Calculated properties

Rh6IrPd (C2/m) | DFT (r2SCAN) | Drude plasma frequency: 6.65 eV | Fermi-surface rms average of v_F: 4.45 ×10⁵ m/s | electrical resistivity times electron MFP: 5.38 ×10⁻¹⁶ Ω m² | ω_p,min: 6.29 eV | plasma frequency along the direction where it is highest: 7.28 eV | electrical resistivity times electron mean free path (ρ·λ) for transport along the best axis: 4.68 ×10⁻¹⁶ Ω m²
MgFeP2O7 (P-1) | hybrid DFT (HSE06) | largest sphere-integrated Fe moment magnitude: 3.38 μ_B